First-principles data

## bixbyite yttrium oxide, sodium interstitial defect
r²SCAN results
remark: this charge state isn't settled
dNN(Na–O) at q = -1: 2.29 Å

## a-Si₃N₄ slab terminated by NH₂ (4.3 nm⁻²) and NH (4.3 nm⁻²), reaction N-H* + HfI4 → N-HfI3* + HI at a full inhibitor layer of acetylacetone (enol) (bound by Hacac + NH2* → C5H7O2* + NH3; 3.4 per nm²), 1.16 nm² of surface per supercell
HSE06-D3(BJ)//r2SCAN+rVV10 results
remark: not checked against measurements; from a constrained structure, not a true saddle; its edge-sharing tetrahedra may be unusually reactive; one patch of a glass that a learned potential made; other bonds change too; the slab has a lower form
saddle-point energy relative to the isolated reactants: 3.97 eV
surface reaction barrier starting from the adsorbed state: 5.68 eV
TS energy on the inhibited surface relative to that on the uninhibited surface, each at its best site: 5.78 eV

## AlCu(110) (C2/m), outer planes as cut: Al/Cu/Al/Al at depths of 0.0/0.4/0.8/1.3 Å, axes: 12.1 × 4.1 × 6.9 Å
r2SCAN+rVV10//rev-vdW-DF2 results
remark: not checked against measurements; the surface reconstructs far from this termination
surface formation energy (at mid-range chemical potentials): 1.79 J m⁻²

## the gas-phase ion-pair formation e⁻ + BMe(OH2) → B(OH2)⁻ (as loosely held pieces) + CH3⁺ + e⁻
r2SCAN-D4//ωB97X-D3(BJ) results
remark: not checked against measurements
0 K thermochemical threshold energy: 8.09 eV

## a-SiO₂ (4.1 OH/nm²), reaction Ru(acac)2(CO)2 → Ru(acac)2(CO)* + CO (Ru(acac)2(CO)2 = bis(acetylacetonato)dicarbonylruthenium) at a full inhibitor layer of (dimethylamino)trimethylsilane (bound by SiMe3(NMe2) + H* → SiC3H9* + C2H7N; 2.8 per nm²), 1.45 nm² of surface per supercell
rev-vdW-DF2//r2SCAN+rVV10 results
remark: not checked against measurements; one patch of a glass that a learned potential made; the slab has a lower form
ΔE_rxn (separated reactants → adsorbed products): 2.32 eV

## (001)-oriented LaNiO₃/P4mm-BaTiO₃/LaNiO₃ heterostructure with NiO₂-terminated electrodes under short-circuit boundary conditions, BaO-terminated film of 17 cation planes, cubic perovskite LaNiO₃ electrodes coherently strained to the film, sharp interfaces, monodomain
r2SCAN+rVV10 results
remark: not checked against measurements; a band edge is near the Fermi level in r2SCAN+rVV10, so carriers may spill into the film
mid-film out-of-plane polarization as a fraction of the bulk value: 67 %

## AlMe3 adsorbed on hydroxylated monoclinic HfO2(001), with 7.6 bridging OH per nm², intact molecule, surface coverage 0.95 nm^-2
RPBE-D3//r2SCAN+rVV10 results
remark: not checked against measurements
adsorption energy relative to half a TMA dimer in the gas phase: -0.94 eV

## cation-deficient wurtzite AlN with 2.08% of cation sites vacant to compensate Hf on 6.25% of cation sites, (0001)-oriented film at 0% biaxial strain, single Al₄₄Hf₃N₄₈ special quasirandom structure, monodomain
GGA-PBEsol results
remark: not checked against measurements
33 component of the piezoelectric stress tensor e: 1.80 C m⁻²
31 component of the piezoelectric stress tensor e: -0.60 C m⁻²
15 component of the piezoelectric stress tensor e: -0.35 C m⁻²
e31,f: -1.26 C m⁻²

## RhCl(PF3)2 adsorbed on Rh(111) precovered with 5.7 NH per nm², 1.57 nm² cell
rev-vdW-DF2 results
shortest bond from adsorbate Rh to surface Rh: 2.59 Å
shortest Cl–Rh bond length between adsorbate and surface: 2.39 Å
Rh–Cl bond distance in the adsorbate: 2.52 Å
Rh–P bond distance in the adsorbate: 2.17 Å
longest fluorine-phosphorus bond length in the adsorbate: 1.60 Å

## wurtzite aluminum nitride, boron substitutional on nitrogen, 1E20 defects/cc, defect charge -2, free-carrier scattering off
PBEsol (partly with r2SCAN force constants) + T-matrix and Boltzmann transport results
remark: the same calculation in r2SCAN missed its lab check on dopants that give free carriers; the defect's scattering is probably a little low; the change in the bonds probably reaches beyond the atoms calculated
in-plane (⊥ c) lattice thermal conductivity at 300 K: 166 W m-1 K-1
lattice thermal conductivity along the c axis at 300 K: 154 W m-1 K-1

## palladium cluster containing 6 atoms, supported on tantalum(110), most stable configuration found, no reaction with the surface
RPBE results
remark: the same calculation in r2SCAN+rVV10 missed its lab check; this method wrongly makes the bulk metal magnetic
per-atom energy with the bulk metal as zero: -1.19 eV

## clean Si(001)-2×1, with its top layer of As, reaction Al (adatom) + As (top layer) → Al (top layer) + As (adatom) (an adatom's exchange into the top layer), 2.36 nm² cell
HSE06-D3(BJ)//r2SCAN+rVV10 results
remark: not checked against measurements; a lower path may exist
activation energy Ea: 1.49 eV
ΔE‡_rev: 1.03 eV

## gas-phase reaction AlMe2(SiMe3) → AlMe2 + SiMe3
ωB97M-V//PBE0-D3(BJ) results
remark: not checked against measurements
bond-breaking enthalpy at 298 K: 293.1 kJ mol⁻¹
ΔG_rxn at 298 K and 1 bar: 250 kJ mol⁻¹
ΔG_rxn at 500 K and 1 bar: 218 kJ mol⁻¹
ΔG_rxn at 700 K and 1 bar: 187 kJ mol⁻¹

## L12 Rh₃V, single-crystalline, (001) top surface, in-plane current with I ⟂ [100], specularity parameter p = 0 at all surfaces
r2SCAN + a Boltzmann size-effect model results
remark: not checked against measurements; its bulk resistivity comes from a calculation that missed its lab check
thin-film resistivity at 295 K and 5 nm thickness: 20.8 uOhm cm
thin-film resistivity at 295 K and 10 nm thickness: 15.6 uOhm cm
thin-film resistivity at 295 K and 20 nm thickness: 12.8 uOhm cm

## 1T-Ta2CS2 (P-3m1), r2SCAN structure
LAK results
remark: without dispersion, so weakly bound layers or chains may lie too far apart
ρλ along the a axis at constant λ: 13.5 ×10⁻¹⁶ Ω m²
resistivity–mean free path product for transport along c, constant-λ approximation: 524 ×10⁻¹⁶ Ω m²
ρ×λ figure of merit (constant mean free path, from the isotropic average of the conductivity tensor): 19.9 ×10⁻¹⁶ Ω m²

## gaseous CH2FCF2, name: 1,1,2-trifluoroethyl radical
binary-encounter-Bethe (BEB) theory on Hartree-Fock orbitals with an ωB97M-V threshold results
remark: not checked against measurements
electron ionization (EI) cross-section peak energy: 112 eV

## first intermediate in the aqueous cleavage of the Si-N bond of Si(NHSiH3)2(OH)-NHSiH3 (a cluster model of silicon nitride) by water (helped by H2PO4⁻), 3 further explicit waters, etchant at 1 mol/L, associative path; at this point: adduct
ωB97M-V/SMD//B3LYP-D4 results
Si–N(leaving group) Wiberg bond index: 0.38
net atomic charge of the silicon centre from intrinsic atomic orbitals: 1.75 e
IAO charge q(N) of the leaving atom: -0.93 e

## non-crystalline InGaZnO₄ formed by cooling at 3 kelvin per picosecond, In atom (neighbours O at 2.16, 2.16, 2.24 and 2.32 Å; nearest metal Zn at 3.29 Å; 1.96 Å from the defect) with the most spin in its sphere at an O vacancy (charge +1; the missing O was bonded to 1 In, 1 Ga and 1 Zn; nearest metals In at 2.0 Å, Zn at 2.0 Å, Ga at 2.6 Å, Ga at 3.2 Å and In at 3.8 Å)
r²SCAN results
remark: a learned potential made the glass; it may ionize in a larger cell; this form is never the stable one in HSE06
local s spin magnetization inside the PAW sphere: 0.169 electrons
p-orbital spin population in the atom's PAW sphere: 0.076 electrons
d-orbital spin population in the atom's PAW sphere: 0.000 electrons

## wurtzite gallium nitride, tin substitutional on gallium complexed with a nitrogen vacancy, total magnetic moment 0 μB for q = +2 and 1 μB for q = +1
HISS results
remark: such values missed their lab check
Eem for electron capture at q = +2 (vertical, if radiative): 0.31 eV
optical ionization energy (vertical) for electron detrapping from charge +1: 1.81 eV
vertical emission energy for radiative capture of a hole by the defect in charge state +1: 2.24 eV
vertical hole photoionization energy of the defect in charge state +2: 3.75 eV

## reactant complex of the gas-phase abstraction MoHCp(CO)3 + H → MoCp(CO)3 + H2, spin-1/2 state
PBE0-D3(BJ)//ωB97X-D3(BJ) results
remark: not checked against measurements
enthalpy change from the free reactants at 298 K: -1.2 kJ mol⁻¹

## surface step CCCHCCHO* + O* → CCCHCCO* + OH* on the (111) face of copper
RPBE//rev-vdW-DF2 results
remark: not checked against measurements
energy of reaction with all species adsorbed separately: -0.22 eV

## ilmenite phase of CdSnO₃, sp. gr. R3̄, zero applied stress
r2SCAN+rVV10 results
remark: not checked against measurements; the ilmenite-type cell's phonons weren't tested
average length of the bonds to cadmium: 2.299 Å
ECoN(Cd): 5.5
average length of the bonds to tin: 2.077 Å
ECoN(Sn): 6

## non-centrosymmetric orthorhombic HfO₂ (Pca2_1) with a cation-site Al fraction of 12.5%, a compensating O-site vacancy fraction of 3.12% and the dopants filling neighbouring cation sheets one at a time perpendicular to the a direction, stress-free Hf₂₈Al₄O₆₂ supercell, uniform ferroelectric switching through the tetragonal phase
r²SCAN results
remark: the same calculation in r2SCAN+rVV10 missed its lab check; the tetragonal structure is distorted; real films switch at far lower fields
intrinsic coercive field for forward switching, from the steepest slope of the energy path: 18.5 MV/cm
ideal coercive field from the steepest point of the switching energy profile, backward: 38.8 MV/cm

## [Co(C₂H₃O₂)(H₂O)₅]⁺(aq), octahedral, quartet, ligand bound by 1 carboxyl O; ligand, in any protonation state: acetate
B3LYP-D4/C-PCM with no outer waters results
length of the bond between Co and the carboxyl O of the ligand: 2.058 Å
shortest Co–O(aqua) bond length: 2.112 Å
d_max(Co–OH2): 2.150 Å